Calculated properties

Formula; Space group; System; Functional; Remark; Result
CaF2; Fm-3m; Ca vacancy defect paired with H at an interstitial site (Vac_Ca–H_i), most stable configuration of each charge state; HSEsol; not checked against measurements; relaxation volume ΔV_rel of the 0 charge state 4.6 Å³
H2/Mo(110); -; -; rev-vdW-DF2; -; "d_min(H–Mo), adsorbate H to surface Mo 1.90 Å; adsorbate H–H bond length 0.87 Å"
rutile GeO2; P42/mnm; Mo atom occupying a Ge lattice site (MoGe), charge +2, atom: O with 1 Mo at 1.85 Å and 2 Ge at 1.94 to 2.04 Å, 1.8 Å from the defect; r2SCAN ΔSCF; such values missed their lab check; O 1s BE shift due to initial-state effects, relative to the perfect lattice 1.79 eV
amorphous InGaZnO4; -; "O atom (bonded to 1 In, 1 Ga and 1 Zn; 3.81 Å from the defect) at interstitial H (charge +1; as a hydroxyl; nearest metals Zn at 2.3 Å, Zn at 2.6 Å, Zn at 2.6 Å, Zn at 2.7 Å and Ga at 2.8 Å)"; HSE06 on r2SCAN geometries; "such values missed their lab check; a learned potential made the glass"; nuclear quadrupole coupling constant C_Q of ¹⁷O 3.00 MHz
bare Ta(110) surface; -; ordered monolayer of the carboxylic acid C5H10O2 (R-COOH → RCOO* + ½ H2, R = butyl), grafting density 5.21 molecules/nm², 2 per simulation cell; rev-vdW-DF2; "not checked against measurements; a carboxylate has bent over, and binds through its carbon too"; "ΔE_rxn per molecule (vs uncoated surface + gas, negative if favourable) -3.04 eV; reaction energy per unit area relative to the uncoated surface and gas-phase molecules (negative = favorable) -15.9 eV/nm²"
diamond cubic Si; Fd-3m; Ag at a substitutional site (AgSi), charge -1, spin 1, about C3v symmetry, nucleus: Ag with 4 Si at 2.41 to 2.46 Å, part of the defect and with the most spin; HSE06 hybrid DFT; the ground state is unsure; "atomic spin population (Voronoi partitioning) 0.318 electrons; site-projected net spin of s character (PAW sphere) -0.004 electrons; l = 1 component of the spin population in the atom's PAW sphere 0.054 electrons; d-projected spin magnetization within the atom's PAW sphere 0.068 electrons"
cyclo[C(CH2CH2)CH(O)CHCHCHCH]* + * → cyclo[C(CH2CH)CH(O)CHCHCHCH]* + H* over Ru(10-11); -; -; rev-vdW-DF2; -; "stretched C-H bond length in the TS geometry (bond breaking) 1.65 Å; modulus of the imaginary harmonic frequency of the transition structure on a rigid slab 813 1/cm; Q_ads^TS (Bader, net) -1.27 e; ZPE correction to Ea,fwd -0.12 eV"
gas-phase reaction NH2I → NHI + H; -; -; ωB97M-V//PBE0-D3(BJ); not checked against measurements; "BDE at 298 K 400.3 kJ mol⁻¹; G(products) − G(reactants) at 298 K and 1 bar 366 kJ mol⁻¹; G(products) − G(reactants) at 500 K and 1 bar 342 kJ mol⁻¹; G(products) − G(reactants) at 700 K and 1 bar 317 kJ mol⁻¹"
rhodium–cesium neutral-atom pair in isolation; -; lowest state found, E(AB) − E(A) − E(B); scalar-relativistic CCSD(T); not checked against measurements; "E_int at R = 0.8 Å 685.1 eV; E_int at R = 1 Å 276.0 eV; E_int at R = 1.1 Å 173.5 eV; E_int at R = 1.2 Å 108.9 eV; E_int at R = 1.3 Å 68.26 eV; E_int at R = 1.4 Å 42.51 eV"
gas-phase dissociative ionization e⁻ + ZnH(NEtMe) → Zn(NEtMe)⁺ + H + 2 e⁻; -; -; PBE0-D3(BJ)//ωB97X-D3(BJ); not checked against measurements; thermodynamic threshold energy at 0 K 10.40 eV
near-interface trivalent silicon (two Si back bonds, one O back bond), Hf0.5Zr0.5O2/SiO2 bilayer on Si(001); -; 0.6 Å into the Si from interface 1, the upper (001) face of Si against SiO2, total charge 0, reaction: Si• + H2 → Si-H + H; HSE06 hybrid DFT; "one path at one site in one model; the released atom ends up bonded, not free; this method missed its lab check"; "forward activation energy 0.87 eV; reverse reaction barrier 0.73 eV; ΔE = E_final − E_initial 0.14 eV"
gaseous GaC9H19N2 in the saturated vapor over solid Ga2(C7H13N2)2(Me)4 (C7H13N2 has SMILES CC(C)[N-]C1=NCCC1); -; hypothetical molecular crystal isostructural with its aluminum counterpart, space group P21/c, 2 formula units per primitive cell; PBE0-D4//rev-vdW-DF2; "the same calculation in rev-vdW-DF2 missed its lab check on differences between like compounds; melting and decomposition are ignored; this method overstates metal-organics' vapor pressures, on average over tenfold"; amount fraction at the temperature at which the equilibrium vapour pressure is 1 Torr 0.99
Br-adsorbed Cu(111) (θ = 6.1 Br/nm², initially adsorbate-free surface); -; 0.66 nm² surface cell; r2SCAN+rVV10; this method missed its lab check on level shifts; "surface work function 5.12 eV; Δφ vs. the unmodified surface 0.17 eV"
gas-phase reaction SnH3(hmds) → SnH2 + SiMe3(NHSiMe3); -; hmds: bis(trimethylsilyl)amido; PBE0-D3(BJ); -; "imaginary frequency of the transition state (absolute value) 1378 1/cm; TS Sn-H bond distance (cleaving bond) 1.758 Å; TS Sn-N bond distance (cleaving bond) 2.238 Å; N-H distance of the forming bond at the TS 1.602 Å"
elementary step SiH4(ads) + F(ads) → SiH3(ads) + HF(ads) on the Si-terminated (110) surface of Mo3Si; -; -; optB88-vdW//rev-vdW-DF2; the same calculation in rev-vdW-DF2 missed its lab check; activation energy relative to the separately adsorbed reactants 1.72 eV
bare Co(0001); -; "reaction MoCl5 → MoCl4* + Cl* at a full inhibitor layer of acetic acid (bound by AcOH → C2H3O2* + ½ H2; 6.8 per nm²), 1.47 nm² cell, gas at 10 Pa"; transition-state theory on r2SCAN+rVV10; "not checked against measurements; a product has no bond to the surface, and might desorb; each molecule is taken to wait as the bound ion; from a constrained structure, not a true saddle; the inhibitors move aside, over an unknown barrier; with estimated vibrations"; common logarithm of the rate coefficient for the reverse process (per second) at 400 °C 5.0